Calculated properties

rutile TiO2, at 6 GPa by DFT (PBE) (remark: without LO-TO splitting) => highest zone-center phonon frequency 802 cm-1; vs lab value: TiO2 (rutile, P42/mnm) at ambient pressure: highest zone-centre phonon 826 cm⁻¹ (Raman-active B2g mode)